MACE-MPA-0 (machine-learned potential) predicts that Ac2O2BrCl [No. 99] has a volume of 23 Å³ per atom.

r2SCAN+rVV10+SOC predicts that Al substituting for In (site 2 of 2) in In3GaAs4 [Pmm2] (1 in 12) (remark: doubtful: it includes the strain energy of another functional's geometry) has a substitution energy of -0.4 eV.

r2SCAN+SOC gives the (100) facet of AuCu2In4 [No. 12] (3.6 Å film) a calculated band gap of 0.0 eV.

HSE06 hybrid DFT gives a 2D sheet of Bi2Sb2S3Se3 (remark: doubtful) an ionization energy of 5.9 eV.

r2SCAN meta-GGA gives the (010) facet of Rb2TiF5 [No. 71] (6.3 Å film) a surface energy of 0.5 J/m².

GGA-PBEsol predicts that a hafnium-for-tungsten substitution (site 1 of 2) in W2Ru3Ir3 [No. 187] (1 in 6) has a substitution energy of -0.6 eV.

HSE06 hybrid DFT gives the (101) facet of La2Rh2Pd [No. 127] (6.9 Å film) (remark: doubtful: it includes the strain energy of another functional's geometry) a surface energy of 1.0 J/m².

GGA-PBEsol predicts that the (11-20) facet of IrRhZn4Si2 [No. 187] (8.1 Å film) has a density of states within about 0.2 eV of the Fermi level of 0.307 states/eV per atom.